DFT results

1. NbO6Sn2Zr (space group R3m, no. 160): r2SCAN density of states within about 0.2 eV of the Fermi level 0.535 states/eV per atom